At the HISS level, cubic Zr3InB (space group Pm-3m, No. 221) shows a bulk modulus of 129 GPa. At the PET-OMat-S (machine-learned potential) level, tetragonal Zr2Ni2Ag (space group P4/mbm, No. 127) shows a bulk modulus of 127 GPa. At the MACE-MPA-0 (machine-learned potential) level, tetragonal Zr5NbAu2 (space group P-4m2, No. 115) shows a bulk modulus of 134 GPa. At the MACE-MPA-0 (machine-learned potential) level, monoclinic Ru2P3N (space group Pm, No. 6) shows a bulk modulus of 147 GPa. At the BLYP level, rhombohedral BaAgF6 (space group R-3m, No. 166) shows a bulk modulus of 47 GPa. At the DFT (PBEsol) level, tetragonal Fe4Ge (space group I4/m, No. 87) shows a bulk modulus of 201 GPa. At the DFT (PBEsol) level, monoclinic In3GaAl4As8 (space group Pm, No. 6) shows a bulk modulus of 65 GPa. At the DFT (PBEsol) level, tetragonal NbV4Mn5 (space group P4/mmm, No. 123) shows a bulk modulus of 256 GPa.